Simulation summary

At the r2SCAN with semicore states level, a Ga atom (bonded to 4 O at 1.84 to 1.87 Å) in a-InGaZnO (In:Ga:Zn = 2:2:1) (non-defective cell, melt-quench realization 4) (remark: such values missed their lab check; a learned potential made the glass) shows a ⁷¹Ga C_Q of -10.9 MHz.
At the r2SCAN + Boltzmann transport with a constant mean free path level, hexagonal HfNi3 in P6_3/mmc, No. 194 (DFT-r2SCAN optimised crystal structure) (remark: this method missed its lab check; the mean Hall coefficient's sign depends on the scattering that is assumed; the bands' parts of the mean Hall coefficient nearly cancel, so unequal scattering could change even its sign; so anisotropic that a polycrystal's value can lie far from the mean) shows an ordinary Hall coefficient R0 at 295 K in a weak field parallel to a (negative for electron-like carriers) of -6.52 ×10⁻¹⁰ m³/C, a low-field ordinary Hall coefficient RH at 295 K for B ∥ c of 11.7 ×10⁻¹⁰ m³/C and an ordinary Hall effect (OHE) coefficient averaged over orientations at 295 K (weak field, negative for electrons) of -0.450 ×10⁻¹⁰ m³/C.
At the harmonic transition-state theory on rev-vdW-DF2 level, the reaction Mo((CH3)3CN)2Cl2* + Zn(C2H5)2* → Mo((CH3)3CN)2Cl* + Zn(C2H5)2Cl* on Mo(110) (remark: this method missed its lab check on barriers; close to its periodic image, so may depend on the cell's size; the barrier may be far too high, as the path may not begin at the reactant's lowest pose; only an estimate, as no saddle converged; a reactant or product has no intact minimum) shows a log10 of the forward rate constant in s⁻¹ at 200 °C, per site at unit coverages of -1.5, a log10 of the forward rate constant in s⁻¹ at 300 °C, per site at unit coverages of 0.7 and a log10 of the forward rate constant in s⁻¹ at 400 °C, per site at unit coverages of 2.2.
At the DFT-r2SCAN level, Mn at the Σ3 (112)[1-10] symmetric tilt grain boundary in fcc Cu (one solute atom per 0.63 nm²) (remark: this method missed its lab check) shows an E_seg,min (from a bulk Cu substitutional site, negative if bound) of -0.15 eV.
At the r2SCAN molecular dynamics level, the Si knock-on in cubic Si in Fd-3m, No. 227 (PKA coordinated by 4 Si, 144-atom supercell, 0 K, recoil direction [0.78 0.26 1], 25° from the direction to a bonded neighbor, impact parameter 0.9 Å with the Si atom 3.7 Å ahead, single trajectory, PKA energy 20.6 eV) shows a potential energy relative to the perfect crystal at 37.51 fs of 10.33 eV, a potential energy relative to the perfect crystal at 55.03 fs of 14.62 eV and a potential energy relative to the perfect crystal at 81.7 fs of 17.11 eV.
At the r2SCAN+rVV10//rev-vdW-DF2 level, the decomposition of surface-bound CH2NH to surface-bound CH2 and NH on silicon-terminated Mo3Si(110) (remark: not checked against measurements) shows a reaction energy with each species adsorbed separately of -0.21 eV.
At the B2GP-PLYP-D3(BJ)//ωB97X-D3(BJ) level, the gas-phase ion-pair formation e⁻ + Hf(SiH3)(OMe)3 → Hf(SiH3)(OMe)2⁺ + OCH3⁻ + e⁻ (remark: not checked against measurements) shows a 0 K thermochemical threshold energy of 10.01 eV.
According to r2SCAN+rVV10, COS precursor or gas species adsorbed on hydroxylated anatase TiO2(001), terminal OH site density 4.7/nm² (undissociated, 0.78 molecules/nm²) (remark: the real surface's reconstruction is left out) has an E_def,surf of 0.01 eV, a distortion energy of the adsorbate, E_dist,ads of 0.00 eV, an adsorbate-surface interaction energy relative to the deformed fragments of -0.43 eV, a non-local dispersion part of the adsorption energy of -0.20 eV, an adsorption ΔZPE of 0.02 eV and a highest harmonic wavenumber of the adsorbate of 2093 cm^-1.
At the scalar-relativistic ωB97M-V level, the isolated neutral He–Se diatomic system (lowest state found, head-on (180° c.m. scattering), c.m. energies) (remark: not checked against measurements) shows a closest-approach distance at 1000 eV of 0.2337 angstrom and a closest-approach distance at 3000 eV of 0.1336 angstrom.
According to r2SCAN on HSE06 geometries, a missing O atom in c-In2O3 (charge +1, spin 1/2, about C1 symmetry, nucleus: In with 5 O at 2.11 to 2.16 Å, 4.06 Å from the atom with the most spin) (remark: probably depends on the cell's size) has a ¹¹⁵In nuclear quadrupole coupling constant of 213 MHz and an atomic spin population (Voronoi partitioning) of 0.080 electrons.
According to ωB97M-V//r2SCAN+rVV10, the reaction O-H* + HfCp2Me2 → O-Hf(C5H5)Me2* + CpH (HfCp2Me2 = bis(cyclopentadienyl)dimethylhafnium) at a full inhibitor layer of aniline (bound by aniline + OH* → C6H6N* + H2O; 4.2 per nm²) on amorphous HfO2 film surface with an areal OH density of 6.7/nm² (1.19 nm² surface unit cell) (remark: not checked against measurements; from a constrained structure, not a true saddle; one patch of a glass that a learned potential made) has a saddle-point energy relative to the isolated reactants of 5.03 eV, a ΔE‡ (from the adsorbed state) of 5.84 eV and a ΔETS = ETS(with inhibitor) − ETS(without inhibitor), best site on each surface of 4.99 eV.
According to harmonic transition-state theory on optB88-vdW//rev-vdW-DF2, the reaction CH3OH* → CH3O* + H* on Al-terminated Al3Ti(110) (remark: the same calculation in rev-vdW-DF2 missed its lab check on barriers) has a log₁₀ of the forward rate constant kf (s⁻¹) at 200 °C of 9.1, a log₁₀ of the forward rate constant kf (s⁻¹) at 300 °C of 9.7, a log₁₀ of the forward rate constant kf (s⁻¹) at 400 °C of 10.2, a 300 °C reverse rate constant per site at unit coverages, log10(k/s⁻¹) of 0.8 and a log10 of the fraction of gas-phase collisions with the surface that lead to reaction at 300 °C of -0.6.